DFT results

the gas-phase oxidative addition Rh(hfac)(CO) + CH4 → RhH(hfac)(CH3)(CO), hfac: hexafluoroacetylacetonate by r2SCAN-D4//ωB97X-D3(BJ) (remark: the same calculation in ωB97M-V missed its lab check on transition metals' reaction enthalpies; a species has a lower, rearranged form) -> Δ<sub>r</sub>H(298 K) -64.2 kJ mol⁻¹
N vacancy with added 2 H near the interface of pseudomorphic Al0.25Ga0.75N on GaN(0001), 1.6 Å into the GaN from interface 1, the Ga face, (0001), of GaN against Al0.25Ga0.75N by r2SCAN (remark: one site in one model; the passivant doesn't stay bonded at the defect; its depth differs with its charge; the same calculation in HSE06 missed its lab check) -> defect transition level (+3/+1) above E<sub>V</sub> of GaN 0.42 eV
AlN, N vacancy neighboring a Ga-for-Al substitution, charge +2, spin 1/2, about Cs symmetry, nucleus: Al with 4 N at 1.87 to 1.92 Å, 6.35 Å from the atom with the most spin, mean of 2 alike by DD-PBE0 on HSE06 geometries (remark: rough, as it's sensitive to the k-mesh; the isotropic part lacks core polarization) -> a<sub>iso</sub>(²⁷Al) 8.75 MHz, b(²⁷Al) = (A<sub>∥</sub> − A<sub>iso</sub>)/2 0.46 MHz
the reaction 5/3 Ni2Al3(s) + NiCl2(g) → 13/3 NiAl(s) + 1/3 [AlCl3]2(g) by r2SCAN+rVV10//rev-vdW-DF2 (remark: this method missed its lab check, putting depositions too far uphill) -> electronic energy change of the reaction, ΔE -4.18 eV, free energy change of the reaction at 200 °C, 1 bar of each gas -3.67 eV, free energy change of the reaction at 300 °C, 1 bar of each gas -3.56 eV, free energy change of the reaction at 400 °C, 1 bar of each gas -3.46 eV
hexagonal La<sub>2</sub>O<sub>3</sub>, vanadium-for-La substitution, net spin 1 μB at charge +1 and 2 μB at charge 0 by HSE06 + one-dimensional multiphonon theory (remark: other routes probably dominate; depends on where the coupling is taken; such values missed their lab check badly, and real capture can be far faster) -> direct MPE electron capture cross section at 300 K (initial charge +1) 3.3e-15 cm², direct MPE electron capture cross section at 150 K (initial charge +1) 3e-15 cm², direct MPE electron capture cross section at 450 K (initial charge +1) 4.3e-15 cm², C<sub>n</sub> (300 K, direct multiphonon capture, defect charge q = +1 before capture) 3.8e-08 cm³/s, activation energy of the electron capture cross-section near 300 K, charge state +1 0.01 eV
interstitial O atom close to the interface of amorphous HfO<sub>2</sub> with single-layer MoS<sub>2</sub>, 0.0 Å into the monolayer MoS2 from interface 2, bonded to 1 Hf + 1 S at charge 0, bonded to 1 Hf + 1 S at charge -2 by HSE06+D3(BJ) (remark: one site in one model; a metastable level; includes a wider rearrangement of the stack; not converged with the cell's size; this method missed its lab check) -> optical charge transition level from -1 to 0 with respect to the VBM of single-layer MoS<sub>2</sub>, positive upward 1.65 eV, lattice relaxation energy following the vertical -1 → 0 transition 0.38 eV, mass-weighted displacement ΔQ between charge states 0 and -1 2.3 amu^½ Å
β-Si<sub>3</sub>N<sub>4</sub>(0001) terminated with 6.0 NH<sub>2</sub> and 6.0 NH groups per nm², reaction N-Zr(NEtMe)3* + NH3 + NH3 → N-Zr(NH2)(NEtMe)2* + HNEtMe + NH3 (co-reactant's ligand exchange; following N-H* + Zr(NEtMe)4 → N-Zr(NEtMe)3* + HNEtMe; the grafted Zr is bonded to one NH and one NH2 of the surface), 1.50 nm² cell by r2SCAN+rVV10 -> calculated E<sub>LUMO</sub> − E<sub>HOMO</sub> of the thin slab before the step (surface states counted) 3.18 eV, calculated E<sub>gap</sub> (thin slab, incl. surface states, TS) 3.34 eV, calculated thin-slab E<sub>g</sub> including surface states after reaction and desorption of any gaseous byproduct 3.64 eV
zinc blende AlN with Sr on 25% of the cation sites and Ge on 25% of the cation sites, stress-free, one quasi-random Al24Sr12Ge12N48 cell by r2SCAN+rVV10 -> Q<sub>Bader</sub>(Al), mean 2.47 e, Q<sub>Bader</sub>(Ge), mean 1.96 e, Q<sub>Bader</sub>(Sr), mean 1.43 e, Q<sub>Bader</sub>(N), mean -2.08 e
amorphous indium zinc oxide with an atomic In:Zn ratio of 2:1, O atom (bonded to 3 In; 2.75 Å from the defect) at interstitial H (charge -1; as H on metal; nearest metals Zn at 1.7 Å, In at 2.1 Å, In at 3.0 Å, Zn at 3.3 Å and In at 3.9 Å) by r2SCAN (remark: such values missed their lab check; a learned potential made the glass; usually not the lowest form at this charge) -> ¹⁷O quadrupole coupling C_Q (eQV_zz/h) 4.68 MHz, quadrupolar asymmetry 0.39
Co(CH<sub>2</sub>CHCH)(CO)<sub>3</sub>* → Co(CO)<sub>3</sub>* + CH<sub>2</sub>CHCH* on Co/Si-terminated CoSi<sub>2</sub>(110) by rev-vdW-DF2 (remark: this method puts whole depositions too far uphill) -> ΔE<sub>r</sub> (each adsorbed species calculated separately) -1.26 eV
the reaction Ti(CH3)2Cp2* → Ti(cyclo[CCHCHCHCH])(CH3)2(Cp)* + H* on Si-terminated C54-TiSi2(111) precovered with 8.8 Cl per nm², 1.82 nm² cell by optB88-vdW//rev-vdW-DF2 (remark: the same calculation in rev-vdW-DF2 missed its lab check on clean surfaces' barriers; the barrier may be far too high, as the path may not begin at the reactant's lowest pose; the surface itself rearranges; counts from the reactant's rearranged layer; the top may be too high, as its layer is in a higher form than the reactant's; may include a further rebuilding of the surface; it binds differently on the clean surface) -> change in transition-state energy from the clean surface, with both energies relative to the gas 1.56 eV
Zn/1T-TiS<sub>2</sub> monolayer with one upper-face S monovacancy (one Zn atom, no substrate) by r2SCAN+rVV10 (remark: not checked against measurements; assumes that the spin changes freely) -> crossing barrier from the upper face to the lower face, with the landed adatom as initial state 1.54 eV, penetration barrier from below, relative to the landing site 1.35 eV
W (Im-3m), adsorbed atomic C on the (110) surface, unreconstructed, with the step along [1-11], on the vicinal (5 4 -1) surface with terraces 11.6 Å wide, one C per 8.2 Å of step, with C at the step, bonded to 1 W of the step's edge, 1 W of the terrace and 2 W of the step's foot by PBEsol -> vertical distance above the unrelaxed step edge -0.87 Å, lateral offset from the unrelaxed step edge toward the lower terrace 2.10 Å, d<sub>min</sub>(C-W) 2.12 Å
Ge, S on a lattice site neighboring B on a lattice site, at the measured lattice, charge 0, spin 1/2, about Cs symmetry, nucleus: S with 1 B at 2.01 Å and 2 Ge at 2.46 Å, part of the defect, 2.96 Å from the atom with the most spin by HSE06 -> quadrupole coupling constant (QCC) eQV_zz/h for sulfur-33 21.8 MHz, η<sub>EFG</sub> 0.08, Voronoi atomic spin population ρ 0.113 electrons, integrated s spin density inside the atomic PAW sphere 0.021 electrons, integrated p spin density inside the atomic PAW sphere 0.060 electrons, integrated d spin density inside the atomic PAW sphere 0.002 electrons
aqueous cleavage of the Ge-O bond of Ge(GeH3)(OH)2-OGeH3 (a cluster model of germanium's native oxide) by water, 3 further explicit waters, in pure water, associative path by r2SCAN-D4/SMD//B3LYP-D4 (remark: this method missed its lab check; the change with temperature is unreliable) -> log10 k (Eyring, per bond, k in s⁻¹, 80 °C, pure water) 0.2, log10 k (Eyring, per bond, k in s⁻¹, 160 °C, pure water) 0.7
chlorinated rutile TiO2(110), with 2.6 terminal Cl and 2.6 bridging Cl per nm², surface Cl atom (bonded to Cl and Ti; 0.2 Å above the adsorbate-free surface's top heavy atom) beside reacted F2 (split into 2 × F (on Ti)), coverage 0.87 per nm² by r2SCAN on r2SCAN+rVV10 geometries (remark: other products may be lower; less sure, as electrons probably drifted into a level that the hole pulls down) -> Cl Bader charge (core-hole state, incl. hole charge) 0.26 e
CH<sub>3</sub>N(CH)CH* → CH<sub>3</sub>NCH* + CH* on Al/Ru-terminated RuAl(110) by harmonic transition-state theory on r2SCAN+rVV10//rev-vdW-DF2 (remark: the same calculation in rev-vdW-DF2 missed its lab check on barriers; the slab's lower magnetic state isn't used) -> log10 of the forward rate constant in s⁻¹ at 200 °C 8.0, log10 of the forward rate constant in s⁻¹ at 300 °C 8.9, log10 of the forward rate constant in s⁻¹ at 400 °C 9.5, log10 of the reverse rate constant in s⁻¹ at 300 °C, per site at unit coverages -3.0
gas-phase dissociation Zr(NMe2)3(OSiH3)⁻ → Zr(NMe2)3⁻ + SiH3O by ωB97M-V//ωB97X-D3(BJ) (remark: not checked against measurements; the ion is at best metastable) -> fragmentation energy at 0 K 5.48 eV
gaseous Mo(HCOO)CpCl2 by PW6B95-D3(BJ)//ωB97X-D3(BJ) (remark: the singlet is spin-contaminated, so the true gap may be twice this) -> energy of the singlet state with respect to the triplet state 23.1 kJ mol⁻¹
substitutional Cl at the O site in amorphous InGaZnO<sub>4</sub>, at an O site originally bonded to Zn at 1.96 Å, In at 2.03 Å, In at 2.08 Å by HSE06 (relaxed in HSE06) (remark: a learned potential made the glass; not checked against measurements; one site in one model) -> Fermi level, counted upwards from the conduction band minimum, at which the ion takes two electrons and parts into a neutral O vacancy and a distant ion (charge +1) 0.15 eV
interstitial hydrogen in amorphous indium tin zinc oxide (In:Sn:Zn = 3:1:2) by HSE06 (remark: a learned potential made the glass; not checked against measurements; the RPA puts such levels lower in energy) -> sample-to-sample standard deviation of the transition level ε(+1/-1) between the lowest-energy sites of the respective charge states, with only the hydride counted at q = -1 0.08 eV
corundum (Al<sub>2</sub>O<sub>3</sub>), Mo-for-Al substitution, net spin 2 μB at charge +1 and 3 μB at charge 0 by HSE06 (remark: such energies were too low in their lab check) -> vertical emission energy for radiative electron capture at charge state +1 3.55 eV, vertical photoionization energy for electron emission from charge state 0 5.76 eV, E<sub>em</sub> for hole capture at q = 0 (vertical, if radiative) 2.36 eV, vertical optical transition energy for hole ionization at q = +1 4.56 eV
single interstitial Be atom in a-Ta<sub>75</sub>Si<sub>25</sub>, relaxed from the largest voids, mean over sites by r2SCAN (remark: a learned potential made the glass) -> magnetic moment of Be at its equilibrium site 0 μ_B, d<sub>min</sub>(Be–X) at rest, X = any neighbouring atom 2.22 Å
amorphous indium zinc oxide with an atomic In:Zn ratio of 1:5, In atom (bonded to 6 O; 3.60 Å from the defect) at an O vacancy holding one H (charge +1; as H on metal; the missing O was bonded to 4 Zn; nearest metals Zn at 1.9 Å, Zn at 1.9 Å, Zn at 2.1 Å, Zn at 2.6 Å and Zn at 3.2 Å) by r2SCAN (remark: such values missed their lab check, which had only other elements; a learned potential made the glass; the sign means little, as η is near 1) -> ¹¹⁵In NQCC (C_Q) 201 MHz, quadrupolar asymmetry 0.91
loss of one H atom from adsorbed CH<sub>3</sub>CH<sub>2</sub>OH to the Ru(0001) surface, leaving CH<sub>2</sub>CH<sub>2</sub>OH* and H*, at a fluorine precoverage of 11.8 atoms per nm², 1.02 nm² cell by harmonic transition-state theory on rev-vdW-DF2 (remark: this method missed its lab check on clean surfaces' barriers; the barrier may be too high, as the path starts above the reactants' lowest state; any barrier to entering the layer is left out) -> log10 of the unblocked reaction probability per gas-surface encounter at 300 °C (no blocking by the layer) -6.3
O vacancy with added 2 H near the interface of La-doped HfO2/SiO2 on Si(001), 0.2 Å into the amorphous HfO2 from interface 2, the first interface of SiO2 with HfO2 by r2SCAN (remark: one site in one model; one charge is only metastable; the passivant doesn't stay bonded at the defect; its depth differs with its charge; the same calculation in HSE06 missed its lab check) -> thermodynamic transition level ε(+4/+3) relative to the Si valence band maximum 1.48 eV, thermodynamic transition level ε(+3/+2) relative to the Si valence band maximum -1.40 eV
substitutional F on the O site in amorphous In-Ga-O (In:Ga = 1:2), mean over sites by r2SCAN + transition-state theory (remark: a learned potential made the glass; not checked against measurements; a lower hop is often missed; one hop doesn't show how mobile it is) -> lg of the lowest-barrier F migration-hop rate in s⁻¹, charge +1, at 100 °C -10.4, lg of the lowest-barrier F migration-hop rate in s⁻¹, charge +1, at 250 °C -3.6, lg of the lowest-barrier F migration-hop rate in s⁻¹, charge +1, at 400 °C 0.1
P adatom on Pt(111) by transition-state theory on PBEsol with r2SCAN+rVV10's prefactor (remark: the same calculation in r2SCAN+rVV10 missed its lab check on barriers) -> hop frequency per pathway in the easiest direction at 25 °C 7700 s⁻¹, hop frequency per pathway in the easiest direction at 100 °C 480000 s⁻¹, hop frequency per pathway in the easiest direction at 250 °C 5.3e+07 s⁻¹, hop frequency per pathway in the easiest direction at 400 °C 7.2e+08 s⁻¹
H<sub>3</sub>O⁺-assisted cleavage of the Si–N bond of SiF<sub>3</sub>-N(SiH<sub>3</sub>)<sub>2</sub> (a Si3N4 model cluster) by H<sub>3</sub>PO<sub>4</sub> in water, 3 further explicit waters, etchant at 1 mol/L, its parts already together, associative path by ωB97M-V/C-PCM//B3LYP-D4 (remark: this method missed its lab check) -> relative Gibbs energy of the post-reaction complex (25 °C, separated reactants as zero) 17.5 kJ mol⁻¹
amorphous Ga2O3, O atom (bonded to 3 Ga; 2.59 Å from the defect) at an O vacancy with one H 2.6 Å away (charge -1; as H on metal; the missing O was bonded to 4 Ga; the metals nearest to the vacant site are Ga at 1.5 Å, Ga at 1.8 Å, Ga at 2.3 Å, Ga at 2.3 Å and Ga at 3.3 Å) by LAK on r2SCAN geometries (remark: such values missed their lab check; a learned potential made the glass; metals trap two of the electrons) -> ¹⁷O quadrupole coupling C_Q (eQV_zz/h) 4.32 MHz
Os adatom on Fe(100) by RPBE -> ΔE for adatom–surface atom exchange -0.447 eV
amorphous In-Zn oxide (In:Zn = 1:1), O atom (bonded to 1 In and 3 Zn; 3.87 Å from the defect) at an O vacancy with one H 2.0 Å away (charge -1; as H on metal; the missing O was bonded to 3 In and 1 Zn; the metals nearest to the vacant site are Zn at 1.5 Å, In at 2.0 Å, In at 2.3 Å, In at 2.8 Å and In at 3.0 Å) by r2SCAN (remark: such values missed their lab check; a learned potential made the glass; it may ionize in a larger cell; metals trap two of the electrons, and in HSE06 such forms are almost never as stable as charge +1) -> ¹⁷O quadrupole coupling C_Q (eQV_zz/h) -2.51 MHz, quadrupolar asymmetry 0.61